| formula | symmetry | system | method | volume [Å³/atom] |
|---|---|---|---|---|
| orthorhombic Ag1 Cu1 Ge1 Hg1 Se4 | Ama2 | under uniaxial strain of +1.2% in the [100] direction | PBEsol | 24.5 |
| orthorhombic Ba2 Cd4 Cu1 Ir1 | Amm2 | - | PBEsol | 24.6 |
| monoclinic C1 Si7 | Pm | biaxially strained by +3% in the (100) plane | GFN1-xTB (tight binding) | 19.8 |
| monoclinic As1 Sb1 Te3 | P21/m | - | SCAN+rVV10 | 31.3 |
| trigonal Ag2 S1 Sn1 Te2 | P3m1 | - | HSE06 | 24.3 |
| rhombohedral C1 Ge6 Si3 | R3m | biaxially strained by +2.4% in the (0001) plane | PET-MAD-S 1.6 (machine-learned potential) | 20.6 |
| monoclinic In2 S2 Sc1 Si1 | C2/c | - | r²SCAN | 22.0 |
| monoclinic CH3F | P21/c | - | r2SCAN+D3(BJ) | 8.9 |